formula & space group & case & theory & remark & ΔEf [eV] \\
\hline
ordered In0.6Al0.4P & Cm, no. 8 & neutral Al monovacancy (site 2 of 2), 30-atom cell, chemical potentials of the pure elements & PBE+D3 & doubtful: it includes the strain energy of another functional's geometry & 4.9 \\
GeBi4Te7 & P-3m1 & neutral Te vacancy (site 4 of 4), 36-atom cell, from the pure elements & r2SCAN+rVV10 & doubtful & 1.8 \\
In5As2Sb3 & Cm & neutral In vacancy (site 5 of 5), 30-atom cell, from the pure elements & r2SCAN meta-GGA & doubtful & 2.9 \\
GaGe2SbTe5 & P3m1 & neutral Sb-on-Ge antisite (site 1 of 2), 36-atom cell, from the pure elements & PET-MAD-S 1.6 (machine-learned potential) & doubtful: it includes the strain energy of another functional's geometry & -0.3 \\